Simulation summary

ZrTlAl2 (space group P4/mmm) / vdW-DF2 / formation energy -0.01 eV/atom